formula	case	theory	calculated energy band gap [eV]
portlandite CaH2O2	2D form, 1-layer slab	PBE+D3(BJ)	3.66